{"compound": "PbGe₂SiO₈", "space_group": "C2, #5", "system": "uniaxially strained by +1% along [100]", "method": "HSEsol", "calculated direct band gap [eV]": 3.179}
{"compound": "Al4NP3", "space_group": "R3m", "system": "on the lattice of Ga4NP3", "method": "HSE03", "calculated direct band gap [eV]": 0.962}
{"compound": "Sn₂S₃Se", "space_group": "Cm, #8", "system": "at 3 GPa", "method": "PBE+D3(BJ)", "calculated direct band gap [eV]": 0.703}
{"compound": "LiZnPS4", "space_group": "I-4", "system": "at 1 GPa", "method": "HSE06@PBE", "calculated direct band gap [eV]": 4.164}
{"compound": "BaO", "space_group": "P4/nmm", "system": "on the lattice of PbO", "method": "HSE06", "calculated direct band gap [eV]": 3.907, "expt.": "unstrained BaO (NaCl type, Fm-3m): smallest direct gap = 3.98 eV (single crystal, 2 K, direct gap at X point)"}
{"compound": "beta-tin nitride", "system": "-2% equibiaxial strain in (0001)", "method": "r²SCAN", "calculated direct band gap [eV]": 0.708, "expt.": "unstrained Sn3N4 (γ, spinel, Fd-3m): band gap = 1.55 eV"}
{"compound": "LiBeAs", "space_group": "P4/nmm", "system": "+2% uniaxial strain along [100]", "method": "PBE0@PBE", "calculated direct band gap [eV]": 2.451}
{"compound": "SnSiO₄", "space_group": "Cmmm, #65", "method": "LDA", "calculated direct band gap [eV]": 2.057}